{"compound": "gaseous Fe(CO)(NO)", "system": "name: carbonyl(nitrosyl)iron", "method": "PBE0-D3(BJ)//ωB97X-D3(BJ)", "remark": "not checked against measurements", "vertical ionization potential [eV]": 7.61, "vertical electron affinity (VEA) [eV]": 0.96, "adiabatic electron affinity [eV]": 1.23}
{"compound": "(41-52)-twin boundary in WC-prototype TaN", "method": "PBEsol", "remark": "not checked against measurements; a lower structure may exist", "E_GB [J/m²]": 3.266}
{"compound": "neutral Ga–P bond hydrolysis in Ga(OH)2(H2O)–PH2 (GaP cluster model) in water", "system": "1 further explicit water, in pure water, hydrolysis", "method": "ωB97M-V/C-PCM//B3LYP-D4", "remark": "this method missed its lab check; the metal has fewer neighbors than in many solids, so may react far more easily than its film; the metal may hold too few waters; ωB97M-V's barriers on metals are below measured ones", "effective activation Gibbs energy at 25 °C (maximum rise above the lowest preceding minimum, reactants included) [kJ mol⁻¹]": 77.3, "log10 of the pseudo-first-order Eyring rate constant per bond in s⁻¹ at 25 °C in pure water": -0.8}
{"compound": "trisilylamine adsorbed on Si(100)-(2×1), with one OH and one H on each dimer, and every OH on the same side of the row", "system": "coverage 0.85 per nm², intact", "method": "r²SCAN+rVV10", "surface distortion energy [eV]": 0.03, "molecular deformation energy on adsorption [eV]": 0.10, "interaction energy of the deformed adsorbate and surface [eV]": -0.72, "E_c^nl contribution to E_ads [eV]": -0.33}